* intermetallic Ba2Pt2Al (11-20) (R-3m), 4.4 Å thick: r2SCAN mean distance to the nearest neighbour 2.708 Å, distance between the film's outermost nuclei 3.486 Å, shortest distance between two atoms 2.480 Å
* intermetallic PdNiSn4 (010) (P21/c), 3.5 Å thick: r2SCAN mean distance to the nearest neighbour 2.519 Å, distance between the film's outermost nuclei 1.769 Å, shortest distance between two atoms 2.447 Å
* intermetallic Hf2Ni2GaBi (100) (I-42d), 8.5 Å thick: r2SCAN mean distance to the nearest neighbour 2.491 Å, distance between the film's outermost nuclei 7.156 Å, shortest distance between two atoms 2.450 Å
* intermetallic BaCaZn, slab cut parallel to the (100) plane, about 14 Å thick, orientation given in the ordered crystal's axes, with strontium in place of the outermost calcium: PBEsol mean distance to the nearest neighbour 3.205 Å, height between the outermost atoms 11.82 Å, distance from a replaced site to the nearest atom of the rest of the film 3.194 Å